Simulation summary

formula, space group, theory, refractive index at 4° from [001] at a wavelength of 589 nm, refractive index n along [010] at λ = 589 nm, 589 nm index of refraction with vibration direction approximately normal to (100)
Ge1 Na3 Te3, No. 14, r2SCAN+rVV10 shifted to the HSE06 gap, 2.84, 2.96, 3.20